{"compound": "tetragonal AgNb4", "space_group": "I4/m", "method": "SevenNet-l3i5 (machine-learned potential)", "G_H [GPa]": 30.92, "Young's modulus (Voigt–Reuss–Hill average) [GPa]": 86.50, "elastic stiffness coefficient c11 [GPa]": 179.4, "elastic stiffness coefficient c12 [GPa]": 107.6, "elastic stiffness coefficient c13 [GPa]": 130.9, "elastic stiffness coefficient c33 [GPa]": 193.8}